IGZO (space group P2/m, monoclinic), Se at the O position (SeO), ordered cation arrangement, at the O site with 1 Ga and 3 In nearest neighbours, mean distance 2.15 Å, net magnetization 1 μB in charge state +1 and 0 μB in charge state 0, metastable structure in charge state +1 by r2SCAN meta-GGA (remark: one charge is never the lowest (negative U); this method missed its lab check) => (+/0) thermodynamic transition level above the valence band edge 0.08 eV, (+/0) thermodynamic transition level below the conduction band edge 1.71 eV
(101)-oriented α-cristobalite SiO2 with a single-silanol surface concentration of 4.9 × 10¹⁴ cm⁻², C atom (in C9H24HfN3; bonded to 3 H and C; one of 3 alike) of the adsorbed product of the step O-H* + Hf(NEtMe)4 → O-Hf(NEtMe)3* + HNEtMe, adsorption density 0.61 nm⁻² by r²SCAN+rVV10 (remark: the product may have lower forms) => C-H bond distance 1.09 Å, d_C-C 1.52 Å, height above the topmost non-hydrogen atom of the adsorbate-free surface 1.7 Å